DFT results

formula  symmetry  method  result
CFeNa2O7S  #11  r²SCAN+U shifted to the HSE06 gap  zero-frequency electronic refractive index 1.57; high-frequency dielectric constant ε_∞ 2.47; RI at 589 nm 1.59; birefringence Δn at long wavelengths 0.089; optical birefringence at 589 nm 0.096; Abbe's number 54
Ba3Mo2O8  #5  r²SCAN+U  modulus of rigidity 24.7 GPa; modulus of elasticity 64.9 GPa; Poisson ratio (ν) 0.31; crystallographic density D_x 5.53 g cm⁻³; B 55.7 GPa; Ranganathan–Ostoja-Starzewski anisotropy index 1.1